First-principles data

Compound & Space group & System & Functional & Remark & Result \\
\hline
monoclinic ZrO2 & P21/c & Mg on Zr's site next to Ta on Zr's site & PBE0 & the host may rearrange around Mg_Zr–Ta_Zr(+2); the host may rearrange around Mg_Zr–Ta_Zr(+1) & transition level above valence band (+2/+1) 0.96 eV \\
GeSc$_2$Se$_4$ & Fd$\bar{3}$m & magnesium-for-scandium substitution (MgSc) & r²SCAN+rVV10 with HSE06 band edges & - & transition level above valence band (0/-1) 0.01 eV; transition level below conduction band (0/-1) 1.23 eV \\
orthorhombic OPb & - & oxygen vacancy defect (VO) & r²SCAN+rVV10 with HSE06 band edges & further charges may be stable & transition level above valence band (+2/0) 1.91 eV; transition level below conduction band (+2/0) 1.05 eV \\
O$_{12}$P$_3$RbZr$_2$ & R$\bar{3}$c & zirconium interstitial ($\mathrm{Zr_{i}}$) & HSE06 & further charges may be stable & transition level above valence band (+4/+3) 2.78 eV; transition level below conduction band (+4/+3) 3.55 eV; transition level above valence band (+3/+2) 4.19 eV; transition level below conduction band (+3/+2) 2.14 eV; transition level above valence band (+2/+1) 4.20 eV; transition level below conduction band (+2/+1) 2.12 eV \\
CuAu-type In$_{0.5}$Ga$_{0.5}$P & - & phosphorus vacancy defect (VP) & r²SCAN with HSE06 band edges & - & transition level above valence band (+1/0) 1.13 eV; transition level below conduction band (+1/0) 0.63 eV \\
Cu2HgSiS4 & Pmn21 & La on Hg's site & HSE06 & further charges may be stable & transition level above valence band (+1/0) 1.62 eV; transition level below conduction band (+1/0) 0.02 eV \\
As$_2$BaO$_8$Zn$_2$ & P2$_1$/c & arsenic vacancy defect (VAs), 4e site (0.06, 0.09, 0.74) & r²SCAN with HSE06 band edges & - & transition level above valence band (+3/+2) 0.04 eV; transition level below conduction band (+3/+2) 5.15 eV; transition level above valence band (+2/+1) 1.76 eV; transition level below conduction band (+2/+1) 3.44 eV; transition level above valence band (+1/0) 2.43 eV; transition level below conduction band (+1/0) 2.76 eV \\
GeO$_{14}$Ti$_3$Y$_4$ & R$\bar{3}$m & nitrogen-for-oxygen substitution (NO), 18h site at (0.14, 0.86, 0.69) & r²SCAN with HSE06 band edges & - & transition level above valence band (+3/+2) 1.61 eV; transition level below conduction band (+3/+2) 2.88 eV \\